## Sc- and Mo-codoped o-ZrO2 (Pca2₁), Sc at 12.5% and Mo at 6.25% of the cation sublattice, stress-free, one quasi-random Zr26Sc4Mo2O64 cell, single domain, axis 1 the long one and 3 along the polarization as counted from fluorite
GGA-PBEsol results
remark: not checked against measurements; uncertain, as one strain is very soft
piezoelectric strain coefficient d33: -2.9 pm/V
piezoelectric strain coefficient d31: -5.7 pm/V
piezoelectric strain coefficient d32: -3.5 pm/V
piezoelectric strain coefficient d15: -6.4 pm/V
piezoelectric strain coefficient d24: 9.5 pm/V

## wurtzite GaN alloyed with Sr and Zr at 8.33% and 8.33% of the cation sites, respectively, stress-free, one quasi-random Ga40Sr4Zr4N48 cell, single domain
HSE results
remark: the same calculation in r2SCAN+rVV10 missed its lab check
piezoelectric strain coefficient d33: 4.5 pm/V
piezoelectric strain coefficient d31: -2.1 pm/V
piezoelectric strain coefficient d15: -3.9 pm/V
thin-film piezoelectric coefficient d33,f along c, substrate-clamped: 3.06 pm/V

## cation-substituted wurtzite AlN with 25 Mg and 25 Hf atoms per 100 cation sites and the dopants filling whole columns normal to the basal plane, stress-free, Al24Mg12Hf12N48 cell, single domain
HSE results
remark: the same calculation in r2SCAN+rVV10 missed its lab check
piezoelectric strain coefficient d33: 25.6 pm/V
piezoelectric strain coefficient d31: -8.9 pm/V
piezoelectric strain coefficient d15: -1.8 pm/V
thin-film piezoelectric coefficient d33,f along c, substrate-clamped: 14.86 pm/V

## wurtzite Zn0.67Mg0.33O with 8.33% Na on the cation sublattice compensated by V_O on 4.17% of O sites, stress-free, one quasi-random Zn28Mg16Na4O46 cell, single domain
r²SCAN results
remark: the same calculation in r2SCAN+rVV10 missed its lab check
piezoelectric strain coefficient d33: 17.0 pm/V
piezoelectric strain coefficient d31: -7.1 pm/V
piezoelectric strain coefficient d15: -12.3 pm/V
thin-film piezoelectric coefficient d33,f along c, substrate-clamped: 9.22 pm/V

## polar orthorhombic (Pca21) ZrO2 with Y on 6.25% of the cation sites and Cl on 3.12% of the anion sites, stress-free, one quasi-random Zr30Y2O62Cl2 cell, single domain, axis 1 the long one and 3 along the polarization as counted from fluorite
LDA results
remark: not checked against measurements
piezoelectric strain coefficient d33: -4.9 pm/V
piezoelectric strain coefficient d31: -0.3 pm/V
piezoelectric strain coefficient d32: -3.5 pm/V
piezoelectric strain coefficient d15: -2.0 pm/V
piezoelectric strain coefficient d24: 8.8 pm/V
thin-film piezoelectric coefficient d33,f along c, substrate-clamped: -6.22 pm/V

## polar orthorhombic (Pca21) ZrO2 with Ho on 12.5% of the cation sites and compensating vacancies on 3.12% of the O sites, stress-free, one quasi-random Zr28Ho4O62 cell, single domain, axis 1 the long one and 3 along the polarization as counted from fluorite
r²SCAN results
remark: not checked against measurements; a more distorted form of the stress-free polar phase is lower
piezoelectric strain coefficient d33: -1.3 pm/V
piezoelectric strain coefficient d31: -0.4 pm/V
piezoelectric strain coefficient d32: -2.8 pm/V
piezoelectric strain coefficient d15: -0.4 pm/V
piezoelectric strain coefficient d24: 11.0 pm/V
thin-film piezoelectric coefficient d33,f along c, substrate-clamped: -2.35 pm/V

## Pca2_1 HfO2 with 12.5 cat.% La filling consecutive cation layers one by one along the a axis and compensating V_O on 3.12% of O sites, stress-free, Hf28La4O62 cell, single domain, axis 1 the long one and 3 along the polarization as counted from fluorite
GGA-PBEsol results
remark: not checked against measurements
piezoelectric strain coefficient d33: -1.0 pm/V
piezoelectric strain coefficient d31: -0.6 pm/V
piezoelectric strain coefficient d32: -1.5 pm/V
piezoelectric strain coefficient d15: 0.7 pm/V
piezoelectric strain coefficient d24: 11.5 pm/V
thin-film piezoelectric coefficient d33,f along c, substrate-clamped: -1.70 pm/V

## Sc- and V-codoped o-HfO2 (Pca2₁), Sc at 9.38% and V at 9.38% of the cation sublattice, stress-free, one quasi-random Hf26Sc3V3O64 cell, single domain, axis 1 the long one and 3 along the polarization as counted from fluorite
HSE results
remark: not checked against measurements; uncertain, as one strain is very soft; functionals disagree widely
piezoelectric strain coefficient d33: -0.9 pm/V

## Ba- and W-codoped o-HfO2 (Pca2₁), Ba at 6.25% and W at 6.25% of the cation sublattice, stress-free, one quasi-random Hf28Ba2W2O64 cell, single domain, axis 1 the long one and 3 along the polarization as counted from fluorite
HSE results
remark: not checked against measurements; uncertain, as one strain is very soft
piezoelectric strain coefficient d33: -5.1 pm/V
piezoelectric strain coefficient d31: -24.8 pm/V
piezoelectric strain coefficient d32: 0.8 pm/V
piezoelectric strain coefficient d15: -13.2 pm/V
piezoelectric strain coefficient d24: 4.4 pm/V

## wurtzite GaN with Mg on 16.7% of the cation sites and Sn on 16.7% of the cation sites, stress-free, one quasi-random Ga32Mg8Sn8N48 cell, single domain
r2SCAN+rVV10 results
remark: this method missed its lab check
piezoelectric strain coefficient d33: 4.8 pm/V
piezoelectric strain coefficient d31: -2.3 pm/V
piezoelectric strain coefficient d15: -4.3 pm/V
thin-film piezoelectric coefficient d33,f along c, substrate-clamped: 3.46 pm/V

## Al- and W-codoped o-HfO2 (Pca2₁), Al at 6.25% and W at 3.12% of the cation sublattice, stress-free, one quasi-random Hf29Al2WO64 cell, single domain, axis 1 the long one and 3 along the polarization as counted from fluorite
LDA results
remark: not checked against measurements; uncertain, as one strain is very soft
piezoelectric strain coefficient d33: -2.5 pm/V
piezoelectric strain coefficient d31: -3.6 pm/V
piezoelectric strain coefficient d32: -1.7 pm/V
piezoelectric strain coefficient d15: -3.4 pm/V
piezoelectric strain coefficient d24: 8.5 pm/V

## polar orthorhombic (Pca21) HfO2 with Pr on 18.8% of the cation sites and compensating vacancies on 4.69% of the O sites, stress-free, one quasi-random Hf26Pr6O61 cell, single domain, axis 1 the long one and 3 along the polarization as counted from fluorite
HSE results
remark: not checked against measurements; the polar phase is strongly distorted
piezoelectric strain coefficient d33: -1.1 pm/V
piezoelectric strain coefficient d31: -3.2 pm/V
piezoelectric strain coefficient d32: -0.3 pm/V
piezoelectric strain coefficient d15: 0.4 pm/V
piezoelectric strain coefficient d24: 3.9 pm/V
thin-film piezoelectric coefficient d33,f along c, substrate-clamped: -2.18 pm/V

## polar orthorhombic (Pca21) Hf0.5Zr0.5O2 with Mg on 6.25% of the cation sites and Ta on 12.5% of the cation sites, stress-free, one quasi-random Hf13Zr13Ta4Mg2O64 cell, single domain, axis 1 the long one and 3 along the polarization as counted from fluorite
LDA results
remark: not checked against measurements
piezoelectric strain coefficient d33: -2.8 pm/V
piezoelectric strain coefficient d31: -2.1 pm/V
piezoelectric strain coefficient d32: -2.2 pm/V
piezoelectric strain coefficient d15: -1.9 pm/V
piezoelectric strain coefficient d24: 8.4 pm/V
thin-film piezoelectric coefficient d33,f along c, substrate-clamped: -4.25 pm/V

## Hf0.5Zr0.5O2 in the polar orthorhombic Pca2_1 structure with La replacing 12.5% and Ti replacing 6.25% of the cations, charge-balanced by vacancies on 3.12% of the O sites, stress-free, one quasi-random Hf13Zr13La4Ti2O62 cell, single domain, axis 1 the long one and 3 along the polarization as counted from fluorite
HSE results
remark: not checked against measurements; functionals disagree widely
piezoelectric strain coefficient d33: -0.6 pm/V
thin-film piezoelectric coefficient d33,f along c, substrate-clamped: -1.41 pm/V

## Ba- and W-codoped o-ZrO2 (Pca2₁), Ba at 3.12% and W at 3.12% of the cation sublattice, stress-free, one quasi-random Zr30BaWO64 cell, single domain, axis 1 the long one and 3 along the polarization as counted from fluorite
r²SCAN results
remark: not checked against measurements; uncertain, as one strain is very soft
piezoelectric strain coefficient d33: -3.9 pm/V
piezoelectric strain coefficient d31: -14.7 pm/V
piezoelectric strain coefficient d32: -1.6 pm/V
piezoelectric strain coefficient d15: -7.5 pm/V
piezoelectric strain coefficient d24: 9.9 pm/V

## polar orthorhombic (Pca21) Hf0.25Zr0.75O2 with Sc on 12.5% of the cation sites and compensating vacancies on 3.12% of the O sites, stress-free, one quasi-random Zr21Hf7Sc4O62 cell, single domain, axis 1 the long one and 3 along the polarization as counted from fluorite
LDA results
remark: not checked against measurements; the polar phase is strongly distorted; functionals disagree widely
piezoelectric strain coefficient d33: -0.1 pm/V
thin-film piezoelectric coefficient d33,f along c, substrate-clamped: 0.08 pm/V